[DFT (r2SCAN)] Ta4IrC2 [Cmcm], Mössbauer signal from 193Ir nuclei: QS(Ir) = 4.93 mm/s, principal component of the electric field gradient at the iridium site = 31.1 ×10²¹ V/m², quadrupole asymmetry parameter for iridium = 0.41
[DFT (r2SCAN)] Pd5Cu5Au2 [C2/m], Mössbauer signal from 197Au nuclei: QS(Au) = -0.83 mm/s, principal component of the electric field gradient at the gold site = -6.90 ×10²¹ V/m², quadrupole asymmetry parameter for gold = 0.91
[DFT (r2SCAN)] WNiIr2 [Pmmm], Mössbauer signal from 193Ir nuclei: QS(Ir) = 0.81 mm/s, principal component of the electric field gradient at the iridium site = 5.14 ×10²¹ V/m², quadrupole asymmetry parameter for iridium = 0.34
[DFT (r2SCAN)] SrIrGe2 [Cmcm], Mössbauer signal from 193Ir nuclei: QS(Ir) = 1.18 mm/s, principal component of the electric field gradient at the iridium site = 6.75 ×10²¹ V/m², quadrupole asymmetry parameter for iridium = 0.91
[DFT (r2SCAN)] Y2AuAl3 [Cm], Mössbauer signal from 197Au nuclei: QS(Au) = 1.49 mm/s, principal component of the electric field gradient at the gold site = 12.7 ×10²¹ V/m², quadrupole asymmetry parameter for gold = 0.84
[DFT (r2SCAN)] Sc4IrTe [Pnma], Mössbauer signal from 193Ir nuclei: QS(Ir) = 3.98 mm/s, principal component of the electric field gradient at the iridium site = 24.8 ×10²¹ V/m², quadrupole asymmetry parameter for iridium = 0.49
[DFT (r2SCAN)] Zr2PtAu [P21/m], 197Au Mössbauer spectrum: QS(Au) = 3.00 mm/s, principal component of the electric field gradient at the gold site = 27.7 ×10²¹ V/m², quadrupole asymmetry parameter for gold = 0.36
[DFT (r2SCAN)] Sc2AgAu [P4/mmm], Mössbauer signal from 197Au nuclei: QS(Au) = -0.59 mm/s, principal component of the electric field gradient at the gold site = -5.60 ×10²¹ V/m², quadrupole asymmetry parameter for gold = 0.00
[DFT (r2SCAN)] Ba2PtAuIn4 [Amm2], Mössbauer signal from 197Au nuclei: QS(Au) = 1.30 mm/s, principal component of the electric field gradient at the gold site = 12.1 ×10²¹ V/m², quadrupole asymmetry parameter for gold = 0.27
[DFT (r2SCAN)] IrPSe [Pca2_1], Mössbauer signal from 193Ir nuclei: QS(Ir) = -0.80 mm/s, principal component of the electric field gradient at the iridium site = -4.91 ×10²¹ V/m², quadrupole asymmetry parameter for iridium = 0.62
[DFT (r2SCAN)] BaAuGa3 [I4mm], Mössbauer signal from 197Au nuclei: QS(Au) = -0.55 mm/s, principal component of the electric field gradient at the gold site = -5.18 ×10²¹ V/m², quadrupole asymmetry parameter for gold = 0.00
[DFT (r2SCAN)] Ca8RhAu2 [C2/m], Mössbauer signal from 197Au nuclei: QS(Au) = -0.28 mm/s, principal component of the electric field gradient at the gold site = -2.52 ×10²¹ V/m², quadrupole asymmetry parameter for gold = 0.46